HSE06-D3(BJ)//r²SCAN+rVV10 run on hydrogen-passivated Si(100)-2×1 surface with one hydrogen atom on each dimer atom, etch step (*Si)2(*SiH)SiBr + H2O(g) → (*Si)2SiBr(OH) + *SiH2 (H2O breaking the Si-Si dimer bond), periodic slab with a lateral area of 1.18 nm² (remark: its k-points omit Γ, so the gap may be too wide) finished: calculated gap of the thin slab with its surface states (before the step) = 2.10 eV, highest occupied level of the slab (before the step, relative to vacuum) = -5.72 eV, lowest unoccupied level of the slab (before the step, relative to vacuum) = -3.61 eV, calculated gap of the thin slab with its surface states (at the transition state) = 2.13 eV, calculated gap of the thin slab with its surface states (with the products adsorbed) = 2.15 eV
HSE06-D3(BJ)//r²SCAN+rVV10 run on amorphous SiO2 surface bearing 4.1 OH per square nanometer, etch step (*O)3SiF + CF2(g) → (*O)2SiF-CF2-*O (CF2 inserting into the Si-O back bond), at a site with one Si that starts bonded to F at 1.56, O at 1.61, O at 1.62 and O at 1.63 Å, whose 1.61 Å bond breaks, 1.45 nm² cell (remark: one patch of a glass that a learned potential made; one site of one small amorphous model; the surface is metastable, as it has a lower form) finished: calculated gap of the thin slab with its surface states (before the step) = 7.30 eV, highest occupied level of the slab (before the step, relative to vacuum) = -9.00 eV, lowest unoccupied level of the slab (before the step, relative to vacuum) = -1.70 eV, calculated gap of the thin slab with its surface states (at the transition state) = 5.80 eV, calculated gap of the thin slab with its surface states (with the products adsorbed) = 7.33 eV